Calculated properties

Compound & Case & Method & Remark & Result \\
\hline
thermal ALD of Cu on Cu(111) from Cu(hfac)(cod), then Si2H6 & doses: 10 Pa for 2 s then 100 Pa for 10 s, with 5 s purges, cod: 1,5-cyclooctadiene, hfac: hexafluoroacetylacetonate & a mean-field microkinetic model on r2SCAN+rVV10//rev-vdW-DF2 (worse than guessing on published processes) & this model missed its lab check; the precursor already loosens a ligand as it lands; the model has no sink for the precursor's carbon, so any that stays limits growth; unlimited, CVD-like growth from an endless supply of gas, with solid C favoured; not yet steady & net Cu deposition per ALD cycle at 100 °C 0.52 atoms/nm² \\
thermal ALD of CuAl2 on Al-terminated θ-CuAl2(001) from [Cu(iPr-amd)]2, then Al(CH3)3, then H2 & doses: 10 Pa for 2 s then 100 Pa for 10 s then 100 Pa for 10 s, with 5 s purges, iPr-amd: N,N'-diisopropylacetamidinate & a mean-field microkinetic model on rev-vdW-DF2 (worse than guessing on published processes) & this model missed its lab check; the precursor already loosens a ligand as it lands; the model has no sink for the precursor's carbon, so any that stays limits growth; saturation is unsure, as dense layers rebuild the surface; the cycles deposit an excess of the co-reactant's metal, with solid AlN favoured & net Cu deposition per ALD cycle at 400 °C 0.00 atoms/nm² \\